DFT results

GGA-PBEsol gives cobalt [P63/mmc] (under [2-1-10] uniaxial tensile stress) a spacing of the Co-Co neighbours stretched most by the load at 8.1% strain in tension of 2.656 Å, a spacing of the Co-Co neighbours stretched most by the load at 8.8% strain in tension of 2.672 Å and a spacing of the Co-Co neighbours stretched most by the load at 10% strain in tension of 2.703 Å.